{"formula": "amorphous SiO2 with 4.1×10¹⁴ OH/cm²", "case": "RuO4 adsorbed on a full inhibitor layer of pivalic acid (bound by tBuCOOH + OH* → C5H9O2* + H2O; 2.8 per nm²), 1.45 nm² cell", "xc": "rev-vdW-DF2//r2SCAN+rVV10", "remark": "not checked against measurements; one patch of a glass that a learned potential made; the slab has a lower form", "molecular adsorption energy (negative if bound) [eV]": -0.45}